Simulation summary

orthorhombic Zn3MgO4 (space group Amm2, orthorhombic)
functional: PBE
distance from Zn to its farthest first-shell neighbor: 2.049 Å

monoclinic AlZnEuP2 (space group P2_1/m, monoclinic), uniaxial strain ε = +0.75% along [010]
functional: PBE
distance from Zn to its farthest first-shell neighbor: 2.551 Å
average Poisson strain: -0.225 %

monoclinic Zn3BeTe4 (space group Cm, monoclinic), uniaxial strain ε = +1% along [001]
functional: PBE
distance from Zn to its farthest first-shell neighbor: 2.690 Å
average Poisson strain: -0.251 %

orthorhombic Zn3CdO4 (space group Amm2, orthorhombic), -1% (001) biaxial strain
functional: PBE
distance from Zn to its farthest first-shell neighbor: 2.057 Å
strain along the (001) plane normal: 1.508 %

orthorhombic ZnHgPI (space group Pmm2, orthorhombic), +1% (001) biaxial strain
functional: PBEsol
distance from Zn to its farthest first-shell neighbor: 2.329 Å
strain along the (001) plane normal: -1.092 %

monoclinic Zn2Cd3Mg3S8 (space group C2/m, monoclinic), P = 3 GPa
functional: PBE
distance from Zn to its farthest first-shell neighbor: 2.585 Å
relative volume change: -3.593 %

monoclinic H4MgZnO4 (space group C2/m, monoclinic), uniaxial strain ε = +1.5% along [010]
functional: PBE+D3(BJ)
distance from Zn to its farthest first-shell neighbor: 2.143 Å
average Poisson strain: -0.370 %

Mg3Zn3SSe5 (space group Cm), +1.5% biaxial strain in the (001) plane
functional: r²SCAN
distance from Zn to its farthest first-shell neighbor: 2.532 Å
strain along the (001) plane normal: -1.025 %

SrCaNi5Zn5 (space group Cmm2), -1.5% uniaxial strain along [100]
functional: PBE
distance from Zn to its farthest first-shell neighbor: 2.627 Å
average Poisson strain: 0.395 %

zeta phase Zn13Fe, +0.8% (001) biaxial strain
functional: PBEsol
distance from Zn to its farthest first-shell neighbor: 3.088 Å
strain along the (001) plane normal: -0.624 %

Mg3Zn5S8 (space group Pm), +1% biaxial strain in the (100) plane
functional: r²SCAN
distance from Zn to its farthest first-shell neighbor: 2.378 Å
strain along the (100) plane normal: -0.900 %

orthorhombic ZnCdSSe (space group Pmm2, orthorhombic), uniaxial strain ε = +3.6% along [010]
functional: PBEsol
distance from Zn to its farthest first-shell neighbor: 2.467 Å
average Poisson strain: -1.207 %

monoclinic InZn2Sc3O8 (space group Cm, monoclinic), +1% (010) biaxial strain
functional: PBE
distance from Zn to its farthest first-shell neighbor: 2.081 Å
strain along the (010) plane normal: -0.927 %

monoclinic ZnSnCd2O4 (space group Pm, monoclinic), +1.2% (001) biaxial strain
functional: r²SCAN+D3(BJ)
distance from Zn to its farthest first-shell neighbor: 2.038 Å
strain along the (001) plane normal: -1.715 %

orthorhombic Zn3MgS4 (space group Pmm2, orthorhombic), +1% (001) biaxial strain
functional: PBE
distance from Zn to its farthest first-shell neighbor: 2.380 Å
strain along the (001) plane normal: -1.229 %

monoclinic Zn4MgO5 (space group C2/m, monoclinic), -1% (001) biaxial strain
functional: r²SCAN
distance from Zn to its farthest first-shell neighbor: 2.161 Å
strain along the (001) plane normal: 0.987 %